Simulation summary

Task: estimate the r2SCAN-D4//ωB97X-D3(BJ) result for the dissociative (e,2e) ionization of gas-phase SiCl$_{3}$(NCO) to NCO⁺ and neutral SiCl$_{3}$ (remark: not checked against measurements).
Answer: 0 K thermochemical threshold energy 16.57 eV

Q: What does PBE0-D3(BJ)//ωB97X-D3(BJ) give for dissociative electron ionisation of an isolated GaH$_{2}$I molecule into GaHI⁺, atomic hydrogen and 2 outgoing electrons (remark: not checked against measurements)?
A: The 0 K thermochemical threshold energy is 10.32 eV.

Q: What does ωB97M-V//ωB97X-D3(BJ) give for the gas-phase ion-pair formation e⁻ + Zn(EtCp)2 → Zn(EtCp)⁺ + EtCp⁻ + e⁻ (remark: not checked against measurements)?
A: The 0 K thermochemical threshold energy is 8.17 eV.

Task: estimate the CCSD(T)//ωB97X-D3(BJ) result for the gas-phase dissociative electron attachment e⁻ + GeO2 → GeO⁻ + O (remark: not checked against measurements).
Answer: 0 K thermochemical threshold energy 2.78 eV

Q: What does r2SCAN-D4//ωB97X-D3(BJ) give for the gas-phase dissociative electron attachment e⁻ + Ti(SiH3)4 → Ti(SiH3)3 + SiH3⁻ (remark: not checked against measurements)?
A: The 0 K thermochemical threshold energy is 0.50 eV.

Task: estimate the B2GP-PLYP-D3(BJ)//ωB97X-D3(BJ) result for the SnBr$_{2}$⁻ + O dissociation channel of electron attachment to an isolated SnOBr$_{2}$ molecule (remark: not checked against measurements).
Answer: 0 K thermochemical threshold energy 0.70 eV

Q: What does B2GP-PLYP-D3(BJ)//ωB97X-D3(BJ) give for the gas-phase dissociative electron attachment e⁻ + AlH2(SiMe3) → AlH2 + SiMe3⁻ (remark: not checked against measurements)?
A: The 0 K thermochemical threshold energy is 2.11 eV.

Task: estimate the CCSD(T)//ωB97X-D3(BJ) result for the gas-phase electron-impact dissociative ionization Sn(O)H + e⁻ → H⁺ + SnO + 2e⁻ (remark: not checked against measurements).
Answer: 0 K thermochemical threshold energy 14.19 eV

Q: What does ωB97M-V//ωB97X-D3(BJ) give for the gas-phase dissociative electron attachment e⁻ + TeS2 → TeS + S⁻ (remark: not checked against measurements)?
A: The 0 K thermochemical threshold energy is 0.31 eV.

Q: What does CCSD(T)//ωB97X-D3(BJ) give for the gas-phase dissociative ionization e⁻ + CrCl2 → CrCl + Cl⁺ + 2 e⁻ (remark: not checked against measurements)?
A: The 0 K thermochemical threshold energy is 16.83 eV.

Q: What does PBE0-D3(BJ)//ωB97X-D3(BJ) give for the WF$_{2}$(NH$_{2}$)⁻ + F dissociation channel of electron attachment to an isolated WF$_{3}$(NH$_{2}$) molecule (remark: not checked against measurements)?
A: The 0 K thermochemical threshold energy is 4.30 eV.

Task: estimate the ωB97M-V//ωB97X-D3(BJ) result for the gas-phase DEA channel Ga(CF$_{3}$)$_{3}$ + e⁻ → Ga(CF$_{3}$)$_{2}$⁻ + CF$_{3}$ (remark: not checked against measurements).
Answer: 0 K thermochemical threshold energy 0.13 eV

Task: estimate the r2SCAN-D4//ωB97X-D3(BJ) result for the gas-phase dissociative ionization e⁻ + (CH2SiH2)2 → C2H7Si2⁺ (SMILES [CH]1[SiH2]C[SiH2]1) (rearranged) + H + 2 e⁻ (parent molecule: 1,3-disilacyclobutane) (remark: not checked against measurements).
Answer: 0 K thermochemical threshold energy 10.63 eV

Q: What does r2SCAN-D4//ωB97X-D3(BJ) give for the gas-phase dissociative ionization e⁻ + SnH3 → SnH2⁺ (as loosely held pieces) + H + 2 e⁻ (remark: not checked against measurements)?
A: The 0 K thermochemical threshold energy is 9.97 eV.

Q: What does CCSD(T)//ωB97X-D3(BJ) give for the H⁻ + CH$_{2}$I⁺ ion-pair channel of gas-phase CH$_{3}$I under electron impact (remark: not checked against measurements)?
A: The 0 K thermochemical threshold energy is 11.81 eV.

Task: estimate the PBE0-D3(BJ)//ωB97X-D3(BJ) result for the gas-phase ion-pair formation e⁻ + GeMe3(SiCl3) → GeMe2(SiCl3)⁺ + CH3⁻ + e⁻ (remark: not checked against measurements).
Answer: 0 K thermochemical threshold energy 10.19 eV

Task: estimate the ωB97M-V//ωB97X-D3(BJ) result for the gas-phase ion-pair formation e⁻ + AlMe(OAc) → AlMe⁺ + OAc⁻ + e⁻ (remark: not checked against measurements).
Answer: 0 K thermochemical threshold energy 8.60 eV

Task: estimate the r2SCAN-D4//ωB97X-D3(BJ) result for the gas-phase dissociative ionization e⁻ + PPhCl2 → PPhCl⁺ + Cl + 2 e⁻ (remark: not checked against measurements).
Answer: 0 K thermochemical threshold energy 10.71 eV

Q: What does B2GP-PLYP-D3(BJ)//ωB97X-D3(BJ) give for the gas-phase dissociative ionization e⁻ + PH2(iPr) → PH2 + iPr⁺ + 2 e⁻ (remark: not checked against measurements)?
A: The 0 K thermochemical threshold energy is 10.08 eV.

Q: What does r2SCAN-D4//ωB97X-D3(BJ) give for the gas-phase dissociative electron attachment e⁻ + Ge(SiH3)2 → Ge(SiH3)⁻ + SiH3 (remark: not checked against measurements)?
A: The 0 K thermochemical threshold energy is 0.55 eV.

Q: What does B2GP-PLYP-D3(BJ)//ωB97X-D3(BJ) give for the WF⁻ + S dissociation channel of electron attachment to an isolated WSF molecule (remark: not checked against measurements)?
A: The 0 K thermochemical threshold energy is 4.59 eV.

Task: estimate the PBE0-D3(BJ)//ωB97X-D3(BJ) result for the gas-phase ion-pair formation e⁻ + SiCl(NH2)3 → SiCl(NH2)2⁺ + NH2⁻ + e⁻ (remark: not checked against measurements).
Answer: 0 K thermochemical threshold energy 10.28 eV

Task: estimate the B2GP-PLYP-D3(BJ)//ωB97X-D3(BJ) result for the gas-phase dissociative ionization e⁻ + ScMe2(OH) → ScMe2 + OH⁺ + 2 e⁻ (remark: not checked against measurements).
Answer: 0 K thermochemical threshold energy 18.51 eV

Q: What does r2SCAN-D4//ωB97X-D3(BJ) give for the gas-phase dissociative ionization e⁻ + HNEtMe → NHEt⁺ (rearranged) + CH3 + 2 e⁻ (parent molecule: ethylmethylamine)?
A: The 0 K thermochemical threshold energy is 8.51 eV.